Simulation summary

lithium gold tantalum telluride Li₂AuTaTe₄ (space group P-42m, #111), temperature: 300 by HSE06 => c-axis κ_l at T = 300 K obtained by solving the BTE at the HSE06 level 4.03 W m-1 K-1
CuFe2PtO4 (space group R-3m) by Meep, on r²SCAN+U => wire-grid polarizer extinction ratio at 365 nm 19.9 dB, wire-grid transmission for the passed polarisation at 365 nm 67 %
TiAg2 (space group P-3m1) by r²SCAN, from the Fermi surface => ⟨ω_p⟩ (r2SCAN) 5.00 eV
BaSbF₅ (space group Pbcm, #57) by r²SCAN+rVV10 => K_0 32 GPa
Zn₃Sb₂Se₆ (space group I-43m, #217), temperature: 900, bands: hse06, carriers: electrons, doping: 19 by strained cells' levels (r²SCAN, without spin-orbit coupling) => electron deformation potential 0.5 eV
intermetallic CaNiGa₃ (space group Pm-3m, #221), (210) face, spin polarization neglected by r2SCAN (remark: perhaps lowered by a distortion) => γ_surf 0.74 J m⁻²
tantalum tungsten silicide TaWSi₄ (space group P4/mmm, #123), (101) face by r2SCAN => γ_surf 2.25 J m⁻²
KNbN2 (space group I-42d), (111) surface by r2SCAN (remark: may be polar) => γ_surf 1.44 J m⁻²
CaY₆O₆N₂ (space group Fm-3m, #225) by r2SCAN => minimum plasma frequency over polarization directions 4.34 eV, plasma frequency anisotropy ω_p,mid/ω_p,max along the principal axes 1, solar-weighted absorptance of a planar surface 49 %, daylight transmittance at a film thickness of 10 nm 90 %, −Re(ε)/Im(ε) at a wavelength of 633 nm 0.78, optical reflectivity at a wavelength of 633 nm 43 %
radium niobium oxide RaNbO₃ (space group Pm-3m, #221), double counting: following, kelvin: 600, wavelength: 633 by r²SCAN+DMFT at 600 K with no U on the anions, paramagnetic, from the conductivity under 0.5 eV => plasma energy from the DMFT conductivity integrated up to 0.5 eV 4.06 eV
thallium lanthanum oxide TlLaO₂ (space group R-3m, #166) by r²SCANh => cell volume per atom 19.2 Å³ per atom
Th(TeO₃)₂ (space group P2₁/c, #14), temperature: 300 by Boltzmann equation in r²SCAN+rVV10 => average lattice thermal conductivity at 300 K (r2SCAN+rVV10) 1.47 W m-1 K-1, lowest directional κ_L at 300 K (r2SCAN, phonon BTE) 1.27 W m-1 K-1, lattice thermal conductivity anisotropy ratio κ_max/κ_min at 300 K (BTE, r2SCAN) 1.33, average phonon broadening relative to mode frequency at 300 K from the BTE with the r2SCAN functional 3.20 %, coherence fraction κ_C/(κ_P + κ_C) at 300 K from r2SCAN BTE calculations 22.00 %
Cs₂SnGeTe₄ (space group C2, #5) by r²SCAN+rVV10 => ΔE_f -0.64 eV/atom
Rb4SnO4 (space group P-43n) by r2SCAN => magnetic moment per atom 0.00 μB per atom
ZnAlON (space group R3m, #160) by G0W0 with spin-orbit coupling => computed electronic band gap 4.34 eV
lead rhenium oxide Pb₃Re₃O₁₁ (space group Pn-3, #201), (111) face by r2SCAN => γ_surf 0.25 J m⁻²
Au2InGaTe4 (space group I-4) by perturbation theory (r²SCAN) => ion-clamped dielectric constant passed to AMSET 8.4
Ca₆CBi₂ (space group Fm-3m, #225), (110) face by r2SCAN => γ_surf 0.77 J m⁻²
CsNaSn2Sb2 (space group R3m) by strained cells' levels (r²SCAN, without spin-orbit coupling) => electron deformation potential 1.5 eV
silver zinc indium sulfide Ag₂ZnIn₂S₅ (space group Cm, #8) by HSE06 => computed electronic band gap 1.24 eV
K₂CdGeSe₄ (space group I-42m, #121) by r²SCANh => electronic contribution to the dielectric constant 4.87, frequency of the softest optical mode at the Brillouin-zone center 62 cm^-1, highest phonon frequency at Γ with the non-analytical term correction 295 cm^-1
lanthanum aluminum telluride La₃AlTe₆ (space group Cmc2₁, #36), temperature: 900, bands: hse06, carriers: holes, doping: 19 by r²SCAN's bands fitted to HSE06's (with spin-orbit coupling) => E_g used (HSE06+SOC) 1.63 eV
copper oxide Cu₂O₃ (space group Fdd2, #43), temperature: 300, grain: 50 by r²SCAN+U => c-axis lattice thermal conductivity at 300 K from the Boltzmann transport equation with r2SCAN+U 18.09 W m-1 K-1, normalised phonon thermal conductivity κ_ph/κ_ph,bulk at grain size d = 50 nm and T = 300 K (r2SCAN+U) 37 %
InSb2Se4Cl (space group C2/m) by r2SCAN => ρ 5.22 g/cm^3, energy above the convex hull of competing phases 3 meV/atom, cohesion energy 2.92 eV/atom